DFT results

L10 PtPd (P4/mmm) by PET-OMat-S (machine-learned potential) (remark: without LO-TO splitting) → ω_max(Γ) 200 cm-1
La2ScAl3O9 (Cmmm) by PBE → mh* (harmonic average over directions) 0.853 m_0
InGaAlN3 (P3m1) by PET-OMat-S (machine-learned potential) → ΔEf -0.56 eV per atom
MoMnP2 (P-3m1) by PBE → total magnetic moment per atom 0.40 μB/atom
TiPtS2Se2 (Pm) by HSEsol → calculated smallest direct gap 1.039 eV
inverse perovskite rubidium auride oxide by PW91 → Poisson's ratio (Hill) 0.249, polycrystalline P-wave velocity 2.538 km s⁻¹, transverse sound velocity vt of the polycrystalline aggregate 1.467 km s⁻¹, Debye temperature derived from elastic moduli 148.0 K
VAlO3 (R3c), spins ferromagnetic by PBEsol → density of electronic states g(E) within roughly 0.2 eV on either side of the Fermi level 0.739 states/eV per atom, spin polarisation near the Fermi level 100 %, largest single-site spin moment (m_max) 1.675 Bohr magnetons
BaAg2GeS4 (I-42m), (001) biaxial strain, ε = +2% by PBEsol → lattice constant a 6.868 Å, lattice constant c 7.856 Å, mass density 4.965 g/cm³, mean nearest-neighbour distance 2.453 Å, minimum first-shell coordination distance d_min of Ag 2.593 Å, distance from silver to the furthest atom in its first coordination sphere 2.593 Å [experiment: unstrained BaAg2GeS4 (tetragonal, I-42m): a = 6.82 Å, density = 4.93 g/cm³ (calculated from X-ray cell)]
sodium (Na) (Im-3m) by PBE+D4 → c44 6.21 GPa, Poisson's ratio (Hill) 0.347 [experiment: C44 = 4.2 GPa (300 K), Poisson's ratio = 0.315]
MgGeC2N4 (C2/m) by HSE06@PBE → calculated smallest direct gap 2.248 eV
GaAl5P6 (Cm) by GLLB-SC → mh* (harmonic average over directions) 0.364 m_0
AlB3N4 (Pmm2) by PBE+D3(BJ) (remark: doubtful) → mh* (harmonic average over directions) 1.099 m_0
Y3CH5 (P-62m) by r2SCAN → ΔEf -0.34 eV per atom
ZrTi3Si4 (Pm), under biaxial strain of +1.5% in the (001) plane, other dimensions fixed by PBEsol → mean nearest-neighbour distance 2.526 Å, minimum first-shell coordination distance d_min of Si 2.428 Å, distance from silicon to the furthest atom in its first coordination sphere 2.865 Å
CaSrTi2O6 (P4/mmm), at 1.5 gigapascals by r2SCAN → lattice constant a 3.876 Å, lattice constant c 7.749 Å, mass density 4.555 g/cm³, mean nearest-neighbour distance 2.091 Å, minimum first-shell coordination distance d_min of O 1.913 Å, distance from oxygen to the furthest atom in its first coordination sphere 1.962 Å
SnPt2S6 (P-31m), (0001) biaxial strain, ε = +2% by PBE+D3(BJ) → electron effective mass m* 0.67 m_0
WVO4 (P-421m) by HSEsol → total magnetic moment per atom 0.17 μB/atom
Hf4CN3 (Cmmm), [010] axis strained by +1.5%, remaining dimensions unchanged by PBEsol → mean nearest-neighbour distance 2.258 Å, minimum first-shell coordination distance d_min of N 2.261 Å, distance from nitrogen to the furthest atom in its first coordination sphere 2.321 Å
Bi2Sb2Se3Te3 (R3m) by PBE+D3(BJ) (remark: doubtful: the gap is so narrow that the bands may be inverted) → electron effective mass m* 0.12 m_0
ScCdInO4 (R3m), (11-20) biaxial strain, ε = -1% by PBEsol → mean atomic volume 13.6 Å³/atom
SrTiO2Se (Pmm2) by revTPSS → calculated smallest direct gap 1.328 eV
tetragonal rutile tin dioxide by r2SCAN → total energy with respect to the P63/mmc structure -554.0 meV atom⁻¹
SiGe (Cm), -1.5% uniaxial strain along [100] by PBEsol → distance from germanium to the furthest atom in its first coordination sphere 2.460 Å, mean strain normal to the load axis 0.333 %
potassium hexafluoronickelate(IV) (K2NiF6) (Fm-3m) by revPBE → calculated band gap 1.55 eV